Calculated properties

Calculations on antisite mixing between the sublattices of Al<sub>2</sub>La (No. 227) (long-range atomic order 0.76, ordered limit 1, random limit 0) with PBEsol (remark: from only two cells; the lattice partly rebuilt itself on relaxing) yield a typical La–La nearest-neighbor distance of 3.42 Å, a typical shortest La–Al distance for each La atom of 3.17 Å and a typical Al–Al nearest-neighbor distance of 2.75 Å.